Formula & Symmetry & Case & Theory & Result \\
\hline
TaCuLi₂Se₄ & P-42m & temperature: 300 & Boltzmann equation in PET-MAD, on a structure that the potential relaxed and DFT didn't & share of the lattice thermal conductivity that is tunnelling between modes at 300 K by the Boltzmann equation in a learned potential 1.52 %; share of the heat-carrying phonons' scattering that is by four-phonon collisions at 300 K by the Boltzmann equation in a learned potential 27.7 %; free path beyond which half of the heat is carried at 300 K by the Boltzmann equation in a learned potential 53.7 nm; lattice thermal conductivity along a at 300 K by the Boltzmann equation in a learned potential 2.01 W/(m K); lattice thermal conductivity along b at 300 K by the Boltzmann equation in a learned potential 2.01 W/(m K); lattice thermal conductivity along c at 300 K by the Boltzmann equation in a learned potential 6.97 W/(m K) \\
Be3GePN5 & P21 & temperature: 300 & r²SCAN & lattice thermal conductivity in its best direction at 300 K by the Boltzmann equation in r2SCAN 68.19 W/(m K); mean lattice thermal conductivity with one isotope of each element at 300 K by the Boltzmann equation in r2SCAN 62.12 W/(m K); share of the heat-carrying phonons' scattering that is by four-phonon collisions at 300 K by the Boltzmann equation in r2SCAN 1.3 %; free path beyond which half of the heat is carried at 300 K by the Boltzmann equation in r2SCAN 251.3 nm; lattice thermal conductivity along a at 300 K by the Boltzmann equation in r2SCAN 57.94 W/(m K); lattice thermal conductivity along b at 300 K by the Boltzmann equation in r2SCAN 68.19 W/(m K) \\
In₃AsP₂ & Imm2 & - & r2SCANh & volume 26.4 Å³/atom \\
AlCu₃Mg₂ & R-3m & spin-orbit: if heavy & r²SCAN & resistivity at 300 K of a square wire 8 nm wide in r2SCAN, with any correction for spin-orbit coupling 16.4 μΩ cm \\